Computed values

tetragonal Zn₆AgTi in P4/mmm, substitutional Mg on the Ti site, substitution level 1/4 | PET-MAD-S 1.6 (machine-learned potential) | substitution energy: 0.98 eV
D022 Al₃Ti, substitutional Mo on the Ti site, substitution level 1/9 | DFT-HSE06 | substitution energy: 0.06 eV
orthorhombic Sn₂BaO₃ in Pca2₁, substitutional P on the O site (site 2 of 3), substitution level 1/12 | DFT-PBEsol | substitution energy: 4.14 eV
Nb in Im-3m, Sb substituting for Nb, 1 in 54 | PET-OMat-S (machine-learned potential) | substitution energy: -0.82 eV
tetragonal CaSi₂ in I4₁/amd, substitutional Hf on the Ca site, substitution level 1/10 | mBEEF (remark: doubtful: it includes the strain energy of another functional's geometry) | substitution energy: 1.15 eV
rhombohedral Sc₄YMgSe₈ in R3m, substitutional Cl on the Se site (next to 1 Mg and 3 Sc), substitution level 1/16 | DFT-HSE06 | substitution energy: 0.59 eV
tetragonal In₅Ti₂ in P4/mbm, substitutional Sn on the Ti site, substitution level 1/8 | r2SCAN+SOC (remark: doubtful: it includes the strain energy of another functional's geometry) | substitution energy: 1.82 eV
delafossite AlAgO₂ in R3̄m, substitutional Sb on the Al site, substitution level 1/16 | WC (remark: doubtful: it includes the strain energy of another functional's geometry) | substitution energy: 7.63 eV
Zr2Se in P63/mmc, Cl substituting for Se, 1 in 8 | DFT-HSE06 | substitution energy: 1.32 eV
monoclinic ordered Hg₀.₅Zn₀.₅Te in P2, substitutional Ga on the Zn site (site 2 of 2), substitution level 1/6 | r2SCAN+D3(BJ)-ATM (remark: doubtful) | substitution energy: 1.01 eV
orthorhombic AlGa₃PAs₃ in Pmm2, substitutional Hg on the Al site, substitution level 1/4 | DFT-r2SCAN (remark: doubtful) | substitution energy: 2.19 eV
trigonal Zn₄Cd₂S₃Te₃ in P3m1, substitutional Hg on the Cd site (next to 3 S and 1 Te), substitution level 1/8 | DFT-PBEsol | substitution energy: 0.79 eV
MgO, substitutional Hf on the Mg site, substitution level 1/27 | DFT (LDA) (remark: doubtful: it includes the strain energy of another functional's geometry) | substitution energy: 4.65 eV
wurtzite BP in P6₃mc, substitutional Li on the B site, substitution level 1/24 | SCAN+rVV10 (remark: doubtful: it includes the strain energy of another functional's geometry) | substitution energy: 3.93 eV
NbAu2 in P6/mmm, Ge substituting for Nb, 1 in 9 | DFT-r2SCAN (remark: doubtful) | substitution energy: 1.61 eV
rhombohedral NiTe in R3m, substitutional S on the Te site, substitution level 1/15 | DFT-HSE06 | substitution energy: 0.18 eV
hexagonal AlB₂P₃ in P6₃mc, substitutional Si on the B site (site 2 of 2), substitution level 1/16 | r2SCAN+D3(BJ) | substitution energy: 1.25 eV
tetragonal Hf₃Ge₂ in P4/mbm, substitutional Ir on the Ge site, substitution level 1/12 | optPBE-vdW (remark: doubtful: it includes the strain energy of another functional's geometry) | substitution energy: 0.12 eV
ScRh2Pt in P4/mmm, Zr substituting for Sc, 1 in 8 | r2SCAN+SOC (remark: doubtful: it includes the strain energy of another functional's geometry) | substitution energy: -0.29 eV
tetragonal VNb₇ in I4/mmm, substitutional Zr on the vanadium site, substitution level 1/4 | BEEF-vdW | substitution energy: 0.18 eV
tetragonal Cu₂BeBr₄ in I4̄2m, substitutional Te on the Br site, substitution level 1/20 | DFT-HSE06 (remark: doubtful: it includes the strain energy of another functional's geometry) | substitution energy: 1.92 eV
La2FeIn8 in P4/mmm, Mn substituting for Fe, 1 in 4 | DFT-r2SCAN (remark: not the ground state) | substitution energy: -0.50 eV
Hf5Te4 in I4/m, P substituting for Te, 1 in 12 | r2SCAN+D3(BJ)-ATM | substitution energy: -0.49 eV
monoclinic ZrS₃ in P2₁/m, substitutional Al on the S site (site 2 of 3), substitution level 1/36 | r2SCAN+D3(BJ) | substitution energy: 1.12 eV
Cu2GeTe3 in Cm, Be substituting for Ge, 1 in 5 | DFT-r2SCAN | substitution energy: -0.68 eV
CeMnNi4 in F-43m, Y substituting for Ce, 1 in 4 | MACE-MPA-0 (machine-learned potential) | substitution energy: 0.01 eV
CoPtPdCu in P4mm, Li substituting for Cu, 1 in 8 | DFT-r2SCAN | substitution energy: -0.68 eV
rhombohedral Zn₄Mg₃Se₇ in R3m, substitutional As on the Se site (site 7 of 7), substitution level 1/21 | SevenNet-l3i5 (machine-learned potential) | substitution energy: 1.99 eV
triclinic Hf₂Cr₂C₃ in P1̄, substitutional Mo on the Cr site, substitution level 1/10 | DFT-HSE06 | substitution energy: -0.89 eV
rhombohedral ZrTiCN in R3m, substitutional F on the N site, substitution level 1/7 | TM (remark: doubtful: it includes the strain energy of another functional's geometry) | substitution energy: -0.97 eV
La6SbTe3S2 in C2/m, Se substituting for S, 1 in 6 | MACE-MPA-0 (machine-learned potential) | substitution energy: 0.24 eV
LaZnNiGe2 in I-4m2, Au substituting for Zn, 1 in 5 | SevenNet-0 (machine-learned potential) | substitution energy: -0.16 eV